DFT results

With rev-vdW-DF2, we obtain for the band of the Si-O stretch of O bonded to Si and W (mixed with the W-O stretch of O bonded to Si and W; one mode per cell) at the reacting site after the step O-SiMe3* + WF6 → O-WF5* + SiMe3F (earlier: SiMe3(NMe2) binds at O-H and loses NMe2 as HNMe2) on Q³ α-cristobalite SiO<sub>2</sub>(101) surface (4.9 SiOH nm⁻²) (1.6 nm² supercell) (remark: the product may have lower forms) an average length of the stretching bonds of 1.673 angstrom.